First-principles data

| formula | system | theory | remark | N↑ − N↓ in the atom's Voronoi cell [electrons] |
|---|---|---|---|---|
| m-hafnium dioxide | substitutional Sn impurity at the Hf site next to a substitutional Sn impurity at the Hf site, charge -1, spin 1/2, about C1 symmetry, nucleus: O with 3 Hf at 2.12 to 2.20 Å and 1 Sn at 2.36 Å, 2.36 Å from the atom with the most spin | r²SCAN on HSE06 geometries | this charge is never the stable one | 0.068 |